Simulation summary

Task: estimate the N12 result for Ga4InP4Sb [Cm] (remark: doubtful).
Answer: hole effective mass m_h* harmonically averaged over directions 0.304 m_0

Task: estimate the vdW-DF3-opt2 result for Al4NAs2P [I-4] (remark: doubtful).
Answer: hole effective mass m_h* harmonically averaged over directions 1.081 m_0

Q: What does DFT-PBEsol give for AuLi3Se2 [R-3c]?
A: The hole effective mass m_h* harmonically averaged over directions is 0.580 m_0, the VRH shear modulus G is 16.49 GPa, the polycrystalline Young's modulus (Hill) is 42.68 GPa, the elastic tensor component C11 is 46.42 GPa and the elastic tensor component C12 is 22.90 GPa.

Q: What does r2SCAN+SOC give for Ag2HgSiSTe3 [Cm]?
A: The hole effective mass m_h* harmonically averaged over directions is 0.224 m_0.